## Lu2CSe (space group P63/mmc, No. 194)
r²SCAN results
B0: 112 GPa

## antiperovskite PbEu3O
r²SCAN results
B0: 53 GPa

## MnNi4 (space group Cmmm)
r2SCAN+rVV10 results
B0: 203 GPa

## CeSmSi (space group I4/mmm)
r2SCAN+rVV10 results
B0: 67 GPa

## LaNiIn (space group P-62m)
r²SCAN results
B0: 77 GPa

## Cd5OS4 (space group I-4, No. 82)
r²SCAN results
B0: 68 GPa

## eta-carbide-type Pd2Zr4O
PBEsol results
B0: 163 GPa

## BaLaCuTe3 (space group Pnma)
r2SCAN+rVV10 results
B0: 37 GPa